First-principles data

When the reaction Hf(NEtMe)4 → HfC12H32N4(H)* (in which the surface's O-H bond parts, with what it took from the surface in brackets; Hf(NEtMe)4 = tetrakis(ethylmethylamido)hafnium) at a full inhibitor layer of aniline (bound by aniline + OH* → C6H6N* + H2O; 4.2 per nm²) on amorphous HfO2 with 6.7 OH per nm² (1.19 nm² cell, gas at 10 Pa) is calculated with transition-state theory on rev-vdW-DF2//r2SCAN+rVV10 (remark: not checked against measurements; a product has no bond to the surface, and might desorb; a surface atom is drawn up, over an unknown barrier; an unconfirmed saddle; crowded by its periodic images; one patch of a glass that a learned potential made; the product can fall back, so it assumes a further step that takes 1 s; with estimated vibrations), the log10 of the net rate per site in s⁻¹, ignoring competing reactions (150 °C) is -30.8, the log10 of the net rate per site in s⁻¹, ignoring competing reactions (250 °C) is -28.8 and the log10 of the net rate per site in s⁻¹, ignoring competing reactions (350 °C) is -27.4.

When Heusler MgNi₂Sn is calculated with LAK (remark: not checked against measurements), the Fermi surface area summed over both spins is 37.1 Å⁻², the mean Fermi velocity is 6.99 ×10⁵ m/s and the density of states at the Fermi level is 0.484 states/(eV atom).

We ran r²SCAN on the (Fᵢ–F_O) defect complex in InGaZnO₄ (space group P2/m) (Ga and Zn ordered in rows, charge 0, on the O site with 2 Ga at 1.89 to 1.90 Å and 2 Zn at 1.99 to 2.34 Å, atom: Ga with 4 O at 1.89 to 2.11 Å and 2 F at 1.90 to 1.98 Å, 1.9 Å from the defect) and found that its Bader charge of Ga (ground state) is 2.02 e and its change in the Bader charge of Ga (from the perfect crystal) is 0.09 e.

When a 6-atom Ni cluster on Rh(111) (lowest form found, unreacted with the surface) is calculated with RPBE (remark: the same calculation in r2SCAN+rVV10 missed its lab check), the binding energy per atom against isolated adatoms (positive if bound) is 0.48 eV, the energy to detach one atom as an isolated adatom is 0.74 eV, the energy per atom relative to the bulk metal is 0.46 eV, the binding energy per atom against free atoms (positive if bound) is 3.68 eV, the energy to split into adsorbed clusters of 4 and 2 atoms is 1.18 eV and the energy to split into adsorbed clusters of 3 and 3 atoms is 1.07 eV.

We ran RPBE//rev-vdW-DF2 on Ir(211) with adsorbed CH₃CHCH₂ (remark: the same calculation in rev-vdW-DF2 missed its lab check on binding energies) and found that its harmonic free energy of adsorption at 10 Pa (200 °C) is 0.19 eV, its harmonic free energy of adsorption at 10 Pa (300 °C) is 0.46 eV and its harmonic free energy of adsorption at 10 Pa (400 °C) is 0.72 eV.

When the reaction SiH3CH3(g) → SiH3* + CH3* (dissociative adsorption) at neighbouring atoms of two dimers in one row (bare Si and bare Si) on otherwise H-covered Si(001)-2×1 (2.36 nm² cell) is calculated with transition-state theory on rev-vdW-DF2//r2SCAN+rVV10 (remark: r2SCAN+rVV10 missed its lab check on barriers), the log10 of the rate constant of crossing the barrier in s⁻¹ (from the adsorbed state, 800 °C) is 6.9 and the log10 of the rate constant of crossing the barrier in s⁻¹ (from the adsorbed state, 1000 °C) is 7.7.

When monoclinic (P21/c) Hf0.5Zr0.5O2 with Sc on 12.5% of the cation sites and Nb on 12.5% of the cation sites (stress-free, one quasi-random Hf12Zr12Sc4Nb4O64 cell) is calculated with r2SCAN+rVV10 (remark: not checked against measurements), the calculated band gap (counting any defect levels) is 3.29 eV.

We ran HSE06 on r2SCAN geometries on the O atom (of those within 4 Å) whose 1s level changes most at interstitial H (charge -1) in amorphous oxide with a metal composition of In:Ga:Zn = 2:1:2 (remark: such values missed their lab check; a learned potential made the glass; some sites aren't minima in HSE06; some sites include a lasting rearrangement of the glass; most sites probably have a lower form) and found that its size of the quadrupole coupling C_Q of ¹⁷O (mean over 16 sites) is 3.67 MHz, its size of the quadrupole coupling C_Q of ¹⁷O (lowest of 16 sites) is 2.00 MHz, its size of the quadrupole coupling C_Q of ¹⁷O (highest of 16 sites) is 5.81 MHz, its scatter (1σ) of the size of the quadrupole coupling C_Q of ¹⁷O (over 16 sites) is 1.08 MHz, its size of the quadrupole coupling C_Q of ¹⁷O (mean over the 3 sites where it's bonded to 3 In) is 5.26 MHz and its size of the quadrupole coupling C_Q of ¹⁷O (mean over the 3 sites where it's bonded to 1 In, 1 Ga and 1 Zn) is 4.12 MHz.

We ran r2SCAN+rVV10 on the polar Pca2₁ phase of Hf₀.₅Zr₀.₅O₂ with 9.38 cat.% Zn and compensating vacancies on 4.69% of O sites (stress-free, one quasi-random Zr15Hf14Zn3O61 cell) (remark: linear only in small fields) and found that its mean static permittivity (at fixed strain) is 24.8, its static permittivity along the long axis a (at fixed strain) is 21.3, its static permittivity along b (at fixed strain) is 24.9 and its static permittivity along the polar axis c (at fixed strain) is 28.3.

When an O atom (bonded to 2 Si at 1.62 to 1.71 Å with an angle of 96°; 2.5 Å from the defect's centre; 3.8 Å into the amorphous SiO2 from the electrode's outer plane) at interstitial H (2.0 Å into the amorphous SiO2 from the electrode's outer plane) in a stack of TiN(001)/a-SiO₂/TiN(001) stack with 1.7 extra O atoms per nm² is calculated with r2SCAN ΔSCF (remark: atoms' shifts narrowly missed their lab check; one small model of the interface; the shift's zero is unsure by a few tenths of an eV), the core-level O 1s binding-energy shift (relative to the mean line 3 to 5.5 Å from the metal in the amorphous SiO2 without the defect) is -1.27 eV.

When the reaction 11/2 AlH3(N(CH3)3)(g) + TaCl5(g) → Al3Ta(s) + 5/2 AlHCl2(g) + 11/2 N(CH3)3(g) + 7 H2(g) is calculated with rev-vdW-DF2 (remark: this method missed its lab check, putting depositions too far uphill), the electronic reaction energy is -1.36 eV, the reaction free energy with each gas at 1 bar (200 °C) is -6.82 eV, the reaction free energy with each gas at 1 bar (300 °C) is -7.86 eV and the reaction free energy with each gas at 1 bar (400 °C) is -8.92 eV.

We ran r²SCAN on wurtzite GaN with 4.17% Sr and 4.17% Si on the cation sublattice (stress-free, one quasi-random Ga44Sr2Si2N48 cell, single domain) (remark: not checked against measurements) and found that its elastic constant C11 is 333 GPa, its elastic constant C12 is 127 GPa, its elastic constant C13 is 99 GPa, its elastic constant C33 is 368 GPa and its elastic constant C44 is 90 GPa.